Q: What does r²SCAN+rVV10 give for a surface Ir atom (bonded to 9 Ir, and to C of the adsorbate; 1.0 Å below the adsorbate-free surface's top heavy atom) beside reacted W(CO)6 (split into C4O4W (on Ir and O) and 2 × CO (on Ir)) on p(2×2)-O/Ir(111) (0.25 ML, fcc hollow) (coverage 0.98 per nm²) (remark: other products may be lower)?
A: The d_min(Ir–Ir) is 2.69 Å, the upper end of the Ir–Ir bond-length range is 2.87 Å and the distance from surface Ir to the bonded C atom of the adsorbate is 2.05 Å.